Calculated properties

BaSrTaNbO6 (F-43m) was studied in r²SCAN+rVV10, where its density of states N(E) averaged over approximately EF ± 0.4 eV equals 0.258 states/eV per atom.